Computed values

Task: estimate the PBE result for a neutral vacant vanadium site in a sheet of ZrV₂O₆H₂ (33-atom simulation cell).
Answer: net μ_spin per cell 1 μB and maximum spin magnetic moment on a single atom 0.483 μB

Q: What does r²SCAN give for S incorporated on the N sublattice (site 4 of 6) in monoclinic scandium gallium aluminum nitride (Sc₃Ga₂AlN₆) in Cm (1 out of 18)?
A: The net μ_spin per cell is 0.926 μB and the maximum spin magnetic moment on a single atom is 0.098 μB.

Q: What does r²SCAN give for Pb substituting for Ga (site 2 of 2) in Lu3GaO6 in R-3 (1 in 4)?
A: The net μ_spin per cell is 1 μB and the maximum spin magnetic moment on a single atom is 0.160 μB.

Q: What does LDA give for O incorporated on the F sublattice (site 3 of 3) in monoclinic ordered Cd₀.₂₅Mg₀.₇₅F₂ in C2/m (12.5% O doping)?
A: The net μ_spin per cell is 1 μB and the maximum spin magnetic moment on a single atom is 0.753 μB.